Computed values

pyrochlore scandium pyrosilicate [Fd-3m, no. 227]; r2SCAN shifted to the HSE06 gap; long-wavelength index of refraction 1.94; ε∞ 3.76; refractive index at 589 nm 1.97; Abbe number 50; lowest photon energy with direct absorption coefficient α_dir ≥ 1 μm⁻¹ 5.77 eV; calculated blueshift of the absorption onset from the bandgap 0.10 eV; vs observed: Sc2Si2O7 (thortveitite, C2/m): refractive index 1.809 (single crystal, at 589 nm, greatest principal value)
orthorhombic CaSe3Sn2 [Immm, no. 71]; r2SCAN+rVV10 shifted to the HSE06 gap; long-wavelength index of refraction 3.96; ε∞ 15.7; refractive index at 589 nm 4.67; long-wavelength birefringence 0.924; birefringence at a wavelength of 589 nm 0.701; lowest photon energy with direct absorption coefficient α_dir ≥ 1 μm⁻¹ 0.99 eV